First-principles data

We ran GW (G₀W₀@PBEsol) on CsRbCd2P2 [P4mm] and found that its calculated energy band gap is 1.03 eV.
When monoclinic Ba₃SrZn₂As₂Sb₂ [No. 6] is calculated with HSE06, the calculated energy band gap is 1.02 eV.
We ran MS-B86bl on tetragonal SnPb₂CGe₂ [No. 119] and found that its formation enthalpy is 0.70 eV per atom.
We ran PBEsol on tetragonal Ag₂CdGeS₄ [No. 121] (+2% axial strain in the [100] direction) (remark: without LO-TO splitting) and found that its maximum zone-center phonon frequency (no LO-TO splitting) is 361 cm^-1.